DFT results

RPBE on r²SCAN geometries predicts that In diffusion via vacancies in Si₂W in I4/mmm (Si sublattice, paired with V_Si, rich limits at the elemental references or the onset of spontaneous vacancy formation, other compounds not considered) (remark: the same calculation in r2SCAN missed its lab check; may not be converged with the cell's size; diffusion in real samples may be far faster) has a diffusion activation energy at the equilibrium vacancy concentration under W-rich conditions of 1.95 eV and a diffusion activation energy at the equilibrium vacancy concentration under Si-rich conditions of 2.41 eV.